DFT results

## Al1 Ba1 Ga1 In6 (No. 99)
GGA-PBEsol results
ΔE_f: -0.15 eV per atom